## SrTiO3 [R-3]
DFT (PBEsol) results
highest Gamma-point phonon wavenumber of the calculated cell: 689.0 cm⁻¹